Simulation summary

Task: estimate the GGA-PBEsol result for the close-packed A-step edge (square microfacet) on the (111) face of cobalt metal (Co) (space group Fm-3m, no. 225) (unreconstructed, one layer high, from the vicinal (112) surface with terraces 5.7 Å wide) (remark: such dipoles came out smaller than the few measured ones).
Answer: step-edge dipole p_step per unit cell along the step (positive if the work function drops) 0.209 D